Simulation summary

According to HSE06 ΔSCF on r²SCAN+rVV10 geometries, a C atom (bonded to 3 H and In; one of 2 alike) of intact adsorbed InMe3 on fluorinated monoclinic HfO2(-111), with 18.3 F per nm² (coverage 0.76 per nm²) (remark: not checked against measurements; the surface is metastable, as it has a lower form; partly dissociated, with a bond stretched by over 18%; at best metastable, as a reacted form is lower; a bond of the surface opens) has a core-level C 1s binding-energy shift (relative to C bonded to 3 H and In in gaseous InMe3) of 1.17 eV.
According to DD-RSH-CAM, the point defect Pb<sub>As</sub> in As<sub>2</sub>Se<sub>3</sub> (arsenic triselenide) [No. 12] (4i Wyckoff site, 3 Se neighbours, mean distance 2.47 Å) (remark: this method missed its lab check) has a highest stable charge of 0.00 e and a lowest stable charge of -1 e.
At the TASK level, interstitial H near the interface of pseudomorphic Ge on Si(001) (Δz = 7.3 Å into Ge from interface 1, 2 Ge bonded in the +1 state, 1 Ge in the -1 state) (remark: one site in one model; a metastable level in HSE06; a charge may be bound only by the small cell; the same calculation in HSE06 missed its lab check) shows a transition level above valence band of Ge (+1/0) of 0.19 eV.
At the LAK on r²SCAN geometries level, a Ga atom (bonded to 4 O; 2.98 Å from the defect) at an O vacancy (charge 0; the missing O was bonded to 3 Ga; nearest metals Ga at 1.3 Å, Ga at 1.4 Å, Ga at 3.0 Å, Ga at 3.2 Å and Ga at 3.5 Å) in amorphous Ga-Zn oxide (Ga:Zn = 5:1) (remark: such values missed their lab check; a learned potential made the glass; includes a lasting rearrangement of the glass) shows a quadrupole coupling C_Q of ⁷¹Ga of 15.9 MHz.